First-principles data

At the r2SCAN+SOC level, Cd substituting for Ga (4-fold site) in Ba6Ga5N (space group R-3c) (1 in 10) shows an average DOS within approximately ±0.4 eV of the Fermi level of 0.457 states/eV per atom.
At the PBE0 level, BiSbSSeTe (space group C2/m) shows a calculated band gap of 0.62 eV.
According to r2SCAN meta-GGA, a neutral vacant Pd site in Ag1 Pd1 Sr2 (space group P2₁/m, #11) (32-atom cell) has a largest host-atom relaxation distance of 0.135 Å.
According to r2SCAN meta-GGA, a neutral Bi-on-Ac antisite in Ac1 Bi1 Na2 Se4 (space group P2/m, #10) (32-atom cell) has a mean radial shift ⟨Δr⟩ of the defect's first neighbours (negative if inward) of -0.113 Å and a largest host-atom relaxation distance of 0.129 Å.
According to HSE06 hybrid DFT, Co1 Cu1 Sn4(101) (space group P4/mmm, #123) (7.2 Å film) (remark: doubtful: it includes the strain energy of another functional's geometry) has a γ_surf of 0.61 J/m².
According to MACE-MPA-0 (machine-learned potential), ScHfAg (space group Pnma) has a cell volume per atom of 21.1 Å³ per atom.
At the TASK level, K1 S2 Sc1(112̄0) (space group R3̄m, #166) (9.5 Å film) shows an electron affinity (EA) of 1.94 eV.
According to optB86b-vdW, a Hf-on-Zr substitution (site 3 of 3) in Ru1 Zr5 (space group P4/mmm, #123) (1 in 20) has an average DOS within approximately ±0.4 eV of the Fermi level of 1.157 states/eV per atom.
Experiment gives Cu2 Ge1 Te3 (phase not stated) a formation enthalpy of -92 kJ/mol (298 K, EMF). According to GGA-PBEsol, Cu2 Ge1 Te3 (space group Imm2, #44) has a ΔE_f of -0.05 eV/atom.
According to GGA-PBEsol, Ba1 Ca1 Ge1(100) (space group Pnma, #62) (12.7 Å film) has a γ_surf of 0.88 J/m².
At the r2SCAN meta-GGA level, Au1 Ni2 Sb2 Sn2(101̄1) (space group R3̄m, #166) (3.7 Å film) (remark: doubtful) shows an E_vac − E_F of 4.55 eV.
At the SevenNet-l3i5 (machine-learned potential) level, an Al-on-Ga substitution in Ga1 Mo1 Ti1 (space group I4mm, #107) (1 in 9) (remark: doubtful: it relaxed to a cell whose proportions differ from the given one's by over 8%) shows a ΔE_sub of -0.03 eV.
According to PBEsol+DMFT, Br6 Cr1 Li1 Rb2(101̄0) (space group P3̄m1, #164) (12.6 Å film) has a highest long-lived on-site d-electron moment in the paramagnetic (PM) phase of 3.159 Bohr magnetons and a largest unscreened (instantaneous) d-shell local moment of 3.329 Bohr magnetons.
According to r2SCAN meta-GGA, Sc2 Se3(001) (space group Fddd, #70) (17.1 Å film) has an ionisation energy of 5.49 eV.
According to optB88-vdW, a Ta-on-In substitution in Bi2Te3-type In₂Te₃ (space group R3̄m, #166) (12.5% Ta) has an average DOS within approximately ±0.4 eV of the Fermi level of 0.361 states/eV per atom.
At the r2SCAN+D3(BJ) level, Au2 Mg1 Sc2(100) (space group P4/mbm, #127) (15.3 Å film) shows a γ_surf of 1.81 J/m².
At the PBEsol+U+SOC level, a Cr-on-Ca substitution (10-fold site) in Ca3 O1 Si1 (space group Imma, #74) (16.7% Cr) shows a net spin magnetisation per cell of 4.016 Bohr magnetons, a largest local spin magnetic moment μ_spin of 3.958 Bohr magnetons and a maximum absolute m_orb over all atomic sites of 0.028 Bohr magnetons.
At the r2SCAN meta-GGA level, a Zr-on-Sc substitution in Cu2 O4 Sc1 (space group C2/c, #15) (1 in 4) shows a spin polarization around the Fermi energy of 94.08 %, a net spin magnetisation per cell of 5 Bohr magnetons and a largest local spin magnetic moment μ_spin of 0.454 Bohr magnetons.
According to PBE0, Se substituting for Te (next to 2 Be and 2 Zn) in BeZn3Te4 (space group P-4m2) (1 in 16) has a calculated largest gap near E_F of 3.142 eV and a calculated energy gap between occupied and unoccupied states of 3.142 eV.
According to SCAN, Mg1 Pb3 S5 Sn1(112̄0) (space group R3m, #160) (6.1 Å film) (remark: doubtful: it includes the strain energy of another functional's geometry) has a γ_surf of 0.52 J/m².
At the r2SCAN meta-GGA level, a (10-10) film of Ba1 Ga5 (about 8 Å thick) (remark: doubtful) shows an average DOS within approximately ±0.2 eV of the Fermi level of 0.271 states/eV per atom.
According to r2SCAN+SOC, Ge3 Nb4 Ti1(101) (space group I4/mcm, #140) (11.2 Å film) has an average DOS within approximately ±0.2 eV of the Fermi level of 0.624 states/eV per atom.
At the mTASK level, Mg5 Pt2 (space group C2/c, #15) shows an average DOS within approximately ±0.4 eV of the Fermi level of 0.321 states/eV per atom.
At the GGA-PBEsol level, Pb4CdS3Se2 (space group I4mm) shows a bulk elastic modulus of 57 GPa.